DFT results

Compound, Space group, Method, Result
Pt₂SrAs₂, I4/mmm, r²SCAN, mass density 10.13 g cm⁻³; energy relative to competing phases 178 meV atom⁻¹; crystal binding energy relative to isolated atoms 4.52 eV atom⁻¹; density of states at the Fermi level 0.39 per eV per atom
Pd₄B, P4₁22, r²SCAN, mass density 10.65 g cm⁻³; energy relative to competing phases 6 meV atom⁻¹; crystal binding energy relative to isolated atoms 4.76 eV atom⁻¹; density of states at the Fermi level 0.32 per eV per atom
ordered MgTe₀.₇₅Se₀.₂₅, R32, r2SCAN+rVV10, mass density 2.98 g cm⁻³; energy relative to competing phases 149 meV atom⁻¹; crystal binding energy relative to isolated atoms 3.18 eV atom⁻¹
In₁₀Cd₄CuAg₅Li₄S₂₄, P-4, r2SCAN+rVV10, mass density 4.41 g cm⁻³; crystal binding energy relative to isolated atoms 3.52 eV atom⁻¹